Formula  System  Theory  Remark  Isotropic hyperfine interaction with the ²⁹Si nucleus [MHz]  b(²⁹Si) (A∥ = a + 2b) [MHz]
diamond cubic Si  Pt in an interstitial position (Pt<sub>i</sub>), charge +1, spin 1/2, about C2h symmetry, nucleus: Si with 4 Si at 2.32 to 2.37 Å, 3.91 Å from the atom with the most spin, mean of 4 alike  r²SCAN on HSE06 geometries  probably depends on the cell's size; the isotropic part lacks core polarization  -2.77  -2.25
4H-SiC  O–O defect pair (O<sub>i</sub>–O<sub>i</sub>), 4H polytype, charge +1, spin 1/2, about Cs symmetry, nucleus: Si with 1 O at 1.71 Å and 3 C at 1.84 to 1.86 Å, 2.53 Å from the atom with the most spin  HSE06  this charge is never the stable one; the isotropic part lacks core polarization  -30.3  -0.90